Compound & Symmetry & Case & Method & Remark & Result \\
\hline
TiN & Fm-3m & ordered alloy with Mn on 1 of 8 Ti sites, neutral Ti7MnN8 cell of symmetry Fm-3m, in tension along [100], other stresses relaxed & DFT-r2SCAN & not checked against measurements; earlier instabilities weren't tested; the pure host has one before its peak & tensile σ$_{ideal}$ (first true-stress peak) 30.6 GPa; engineering tensile strain at peak stress 15 %; change in ideal tensile strength relative to the pure host -10.0 % \\
gallium antimonide (GaSb) & F-43m & stretched along [100] with all other stress components relaxed to a constant 4 GPa hydrostatic pressure, stress and strain in excess of their hydrostatic values & HSE06 on r²SCAN geometries & not checked against measurements; a rough estimate, from a coarse k-mesh & theoretical tensile strength (estimated at the strain of the r2SCAN stress peak) 17.3 GPa \\
AuSn intermetallic & P6$_{3}$/mmc & NiAs prototype, [0001] tensile loading, all other stresses zero & DFT-r2SCAN & this method missed its lab check & tensile σ$_{ideal}$ (first true-stress peak) 3.97 GPa; ratio of theoretical strength to Young's modulus (σ$_{th}$/E) 0.035 \\
W & Im-3m & ordered alloy with Zr substituting for 1 of 16 W atoms, uncharged W$_{15}$Zr ordered cell, symmetry Pm-3m, pulled along [100] under uniaxial stress & DFT-r2SCAN & not checked against measurements; earlier instabilities weren't tested & tensile σ$_{ideal}$ (first true-stress peak) 30.9 GPa; engineering tensile strain at peak stress 15 %; change in ideal tensile strength relative to the pure host -4.4 % \\
PtAl2 & Fm-3m & fluorite-type structure, under a constant hydrostatic pressure of 8 GPa, in tension along [111], other stresses relaxed, stress and strain counted from the hydrostatic state & RPBE & not checked against measurements; in r2SCAN an instability sets in before the peak & tensile σ$_{ideal}$ (first true-stress peak) 21.1 GPa; engineering tensile strain at peak stress 32.5 % \\
CuAl2 & I4/mcm & C16 structure, in tension along [100], other stresses relaxed & DFT-r2SCAN & this method missed its lab check & tensile σ$_{ideal}$ (first true-stress peak) 11.9 GPa; ratio of theoretical strength to Young's modulus (σ$_{th}$/E) 0.074 \\
barium tin oxide (BaSnO$_{3}$) & Pm-3m & cubic perovskite structure, stretched along [100] with the remaining stresses relaxed to zero & DFT-PBEsol & the same calculation in r2SCAN missed its lab check; in r2SCAN an instability sets in before the peak & tensile σ$_{ideal}$ (first true-stress peak) 19.7 GPa \\
Ge$_{3}$N$_{4}$ & P6$_{3}$/m & β-Si$_{3}$N$_{4}$-type phase, tensile loading in the [10-10] direction, all other stresses zero & DFT-PBEsol & the same calculation in r2SCAN missed its lab check & tensile σ$_{ideal}$ (first true-stress peak) 35.9 GPa \\
Ge & Fd-3m & ordered alloy with Se substituting for 1 of 16 Ge atoms, charge-neutral Ge$_{15}$Se cell with F-43m symmetry, under [111] uniaxial tensile stress, remaining stresses zero & DFT-r2SCAN & not checked against measurements; earlier instabilities weren't tested & tensile σ$_{ideal}$ (first true-stress peak) 10.2 GPa; engineering tensile strain at peak stress 17.5 %; change in ideal tensile strength relative to the pure host -29.7 % \\
IrSi & Pnma & MnP-type structure, axes b < a < c, in tension along [001], other stresses relaxed & RPBE & the same calculation in r2SCAN missed its lab check & tensile σ$_{ideal}$ (first true-stress peak) 23.3 GPa \\
hafnium silicide (HfSi$_{2}$) & Cmcm & C49 structure with c < a < b, stretched along [010], all other stresses fully relaxed & RPBE & the same calculation in r2SCAN missed its lab check & tensile σ$_{ideal}$ (first true-stress peak) 16.8 GPa \\
zirconium silicide (ZrSi$_{2}$) & Cmcm & C49 structure with c < a < b, stretched along [010], all other stresses fully relaxed & RPBE & the same calculation in r2SCAN missed its lab check & tensile σ$_{ideal}$ (first true-stress peak) 17.7 GPa \\
titanium nitride (Ti$_{2}$N) & P4$_{2}$/mnm & anti-rutile-type structure, in tension along [001], other stresses relaxed & RPBE & the same calculation in r2SCAN missed its lab check & tensile σ$_{ideal}$ (first true-stress peak) 36.4 GPa \\
Mo & Im-3m & ordered alloy with Si substituting for 1 of 16 Mo atoms, uncharged Mo$_{15}$Si ordered cell, symmetry Pm-3m, pulled along [100] under uniaxial stress & DFT-PBEsol & not checked against measurements; earlier instabilities weren't tested & tensile σ$_{ideal}$ (first true-stress peak) 25.1 GPa; engineering tensile strain at peak stress 12.5 %; change in ideal tensile strength relative to the pure host -16.6 % \\
Ru & P6$_{3}$/mmc & ordered alloy with W substituting for 1 of 16 Ru atoms, charge-neutral Ru$_{15}$W cell with P-6m2 symmetry, under [0001] uniaxial tensile stress, remaining stresses zero & DFT-r2SCAN & not checked against measurements; earlier instabilities weren't tested; the pure host has one before its peak & tensile σ$_{ideal}$ (first true-stress peak) 46.3 GPa; engineering tensile strain at peak stress 11.2 % \\
Cu & Fm-3m & ordered alloy with W substituting for 1 of 16 Cu atoms, Cu$_{15}$W, no net charge, symmetry Im-3m, stretched along [110], other stresses zero & DFT-PBEsol & not checked against measurements; earlier instabilities weren't tested & tensile σ$_{ideal}$ (first true-stress peak) 4.98 GPa; engineering tensile strain at peak stress 7.0 %; change in ideal tensile strength relative to the pure host -12.1 % \\